Computed values

Calculations on Ru4GeC3 [#160] with PET-MAD-S 1.6 (machine-learned potential) (remark: doubtful: it relaxed to a cell whose proportions differ from the given one's by over 8%) yield a formation energy of 0.4 eV per atom.